Calculated properties

Compound & System & Functional & Remark & Result \\
\hline
Ge(111), with one H on each top Ge atom & etch step (*Ge)3Ge(CH3) + H2O(g) → (*Ge)2Ge(CH3)(OH) + *GeH (H2O breaking the Ge-Ge back bond), 1.25 nm² cell & RPBE//r²SCAN+rVV10 & not checked against measurements & E_ads = E(surface + reactant) − E(surface) − E(reactant) 0.04 eV; E(product) − E(separated reactants) 1.48 eV \\
hydroxylated α-cristobalite SiO2(101) (single silanols, 4.9 OH/nm²) & reaction O-SiHCl(OH)* + H2O → O-SiH(OH)2* + HCl (co-reactant's ligand exchange; following O-H* + SiHCl3 → O-SiHCl2* + HCl and then O-SiHCl2* + H2O → O-SiHCl(OH)* + HCl; the grafted Si is bonded to one O of the surface), computational cell spanning 1.63 nm^2 & r²SCAN+rVV10 & not checked against measurements & E(pre-reaction complex) − E(surface) − E(gas-phase reactant) -0.77 eV; reaction energy from separated reactants to separated products 0.02 eV; reaction energy from separated reactants to separated products at the most favorable site found -0.22 eV; reaction energy ΔEr before product desorption, referenced to the separated reactants -0.44 eV; volatile by-product desorption energy 0.46 eV \\
Si(100)(2×1) with two I atoms per dimer (one on each Si) & etch step (*Si)2(*SiI)SiI + MeOH(g) → (*Si)2(*SiI)Si(OCH3) + HI(g) (MeOH replacing I), lateral cell size: 1.18 nm² & RPBE//r²SCAN+rVV10 & not checked against measurements; includes the strain of a crowded layer & E_ads = E(surface + reactant) − E(surface) − E(reactant) 0.04 eV; reaction energy from separated reactants to separated products 0.02 eV; reaction energy from separated reactants to separated products at the most favorable site found -0.07 eV \\
β-Si3N4(0001) slab capped with 6.0 NH2/nm² and 6.0 NH/nm² & etch step (*N)2(*NH)SiF + HF(g) → (*N)2SiF2···*NH2 (HF adding across the Si-N back bond (to *NH); biaxially strained by -4%), lateral cell size: 1.38 nm² & HSE06-D3(BJ)//r²SCAN+rVV10 with a ωB97M-V cluster correction & not checked against measurements & E_ads = E(surface + reactant) − E(surface) − E(reactant) -0.85 eV \\